Computed values

r²SCAN run on Sc6Sn2Sb (P-62m) finished: ħω_p (intraband, unscreened) = 1.90 eV, lowest principal unscreened plasma frequency = 1.57 eV, lowest bulk plasmon energy = 14.44 eV, solar absorptance of an opaque sample = 53 %, VLT (10 nm film) = 32 %, spectral width of the hyperbolic regime = 0.00 eV
r²SCAN run on As4 Co6 La1 (P-6m2, No. 187) finished: g(E_F) = 0.54 per eV per atom
r²SCAN run on B2 Nb2 Ta1 (P4/mbm, No. 127) finished: average interband contribution to Im(ε) in the 800–2500 nm range = 32
r²SCAN run on RhInGe (P-62m) finished: g(E_F) = 0.39 per eV per atom